DFT results

AlO<sub>6</sub>ScY<sub>2</sub> in P-6m2, no. 187
functional: DFT-PBE
calculated band-gap energy: 3.14 eV

C<sub>3</sub>HfSi<sub>2</sub> in Imm2, no. 44
functional: rSCAN
calculated band-gap energy: 0.00 eV

B<sub>2</sub>GaN<sub>3</sub> in Fmm2, no. 42
functional: HSE06@PBE
calculated band-gap energy: 4.09 eV

Al<sub>2</sub>GaInSe<sub>6</sub> in Cm, no. 8
functional: DFT-HSE06
calculated band-gap energy: 1.33 eV

CoNbS<sub>4</sub>, 2D sheet
functional: DFT-HSE06
calculated band-gap energy: 1.20 eV

alpha-potassium bifluoride, +0.75% strain applied along the [100] axis
functional: HSE06@PBE
calculated band-gap energy: 9.10 eV

ScInGa2Al2N6 in Cm, +1% biaxial strain in the (100) plane
functional: DFT-PBEsol
calculated band-gap energy: 1.96 eV

β-Si3N4 in P63/m, +1.5% shear strain between [11-20] and [1-100]
functional: PBE+D3
calculated band-gap energy: 4.31 eV
measured: unstrained Si3N4 (amorphous): band gap = 5.0 eV (approximate value)

BiHgIZn in P3m1, no. 156
functional: DFT (LDA)
calculated band-gap energy: 0.00 eV

Sn3GeO4 in Cm, at 2 GPa
functional: HSE06@PBE
calculated band-gap energy: 1.96 eV

ScSbSeTe2 in P21/m, -1.5% biaxial strain in the (001) plane
functional: DFT-HSE06
calculated band-gap energy: 1.33 eV

GeSiO4 in F-43m
functional: BLYP
calculated band-gap energy: 4.11 eV

AlAs<sub>3</sub>BGa in P3m1, no. 156
functional: DFT (LDA)
calculated band-gap energy: 0.32 eV

AlGe<sub>2</sub>SbTe<sub>5</sub> in P3m1, no. 156, biaxial ε<sub>∥</sub> = +2%, (0001) plane
functional: DFT (LDA)
remark: doubtful: the gap is so narrow that the bands may be crossed or inverted
calculated band-gap energy: 0.08 eV

lanthanum tantalate in I-4m2, no. 119, in the unit cell of YTaO<sub>4</sub>
functional: PBE0@PBE
calculated band-gap energy: 4.95 eV

GeO<sub>8</sub>Sn<sub>3</sub> in R-3, no. 148
functional: HSEsol
calculated band-gap energy: 2.44 eV